polar Pca2_1 Hf₀.₅Zr₀.₅O₂(001) slab between the Ta faces of two TaN(111) electrodes shorted together, 8 cation planes thick, ordered alloy, rock-salt TaN strained to fit the film, abrupt single-domain model, polarization counted from cubic fluorite, with 1 O removed for each outermost cation at its top interface / TASK on r2SCAN+rVV10 geometries (remark: not checked against measurements; an electrode reconstructed) / up-minus-down polarization difference in n-type SBH, averaged over both electrodes -1.12 eV